Crystal  Space group  System  Theory  Remark  Result
calcium magnesium nitride Ca4MgN  Cmcm  -  optB86b-vdW  -  mean atomic volume 28 A^3/atom
Ti3MoIr2  P-3m1  (20-21) surface  r2SCAN  -  work function φ 3.9 eV
O'3-NaNiO2  C2/m  -  PBEsol  -  net magnetic moment μ 0.0 μB per atom
Na2Sn2Se3  P21/c  -  HSE06  -  calculated VBM–CBM gap 1.6 eV
Ir2MnGa  Fm-3m  (110) surface  r2SCAN  -  work function φ 4.9 eV
Mn3Co4Ga  I4/mmm  -  r2SCAN  -  signed spin polarisation of the current (majority +, minority −) 84 %; smallest principal plasma frequency 2.57 eV; highest Drude plasma frequency along any direction 3.00 eV; ρλ 16.9 10⁻¹⁶ Ω m²; ρλ figure of merit along the optimum axis 15.1 10⁻¹⁶ Ω m²; ρλ figure of merit along the least favorable axis 22.0 10⁻¹⁶ Ω m²
intermetallic LaPd6Sn4  P-6m2  -  r2SCAN  -  shear modulus μ 24 GPa; elastic modulus (E) 67 GPa
CdZn2O3  Cc  -  HSE06  -  calculated VBM–CBM gap 1.7 eV
BiInTe  Pnma  (301) surface  r2SCAN+rVV10  perhaps lowered by a distortion  surface energy σ 0.5 J/m²
chalcopyrite magnesium germanium diphosphide  -  -  G₀W₀@r2SCAN (with r2SCAN's spin-orbit coupling added)  -  calculated Eg,dir − Eg (G0W0+SOC) 0.00 eV
Nd2Pd5Ge2  P4/mmm  -  r2SCAN  -  bulk modulus B 121 GPa
Zr7Ta8ZnC16  P-1  -  r2SCAN  -  shear modulus μ 199 GPa; elastic modulus (E) 481 GPa
C54 titanium digermanide  -  -  r2SCAN+rVV10  -  net magnetic moment μ 0.0 μB per atom
magnesium indium tin arsenide MgIn2SnAs4  I-42m  I at an interstitial site  a hydrogen-like model (on r2SCAN+rVV10's band mass)  a hydrogen-like estimate  depth of the donor charge transition level from the CBM 0.01 eV; deepest defect transition level, from the nearer of the VBM and CBM 0.01 eV
strontium tantalum niobium oxide Sr2TaNb4O9  P4/mmm  -  r2SCAN  -  net magnetic moment μ 0.0 μB per atom
Ba8Zn15GeO24  Fmm2  -  r2SCANh  -  mean atomic volume 13 A^3/atom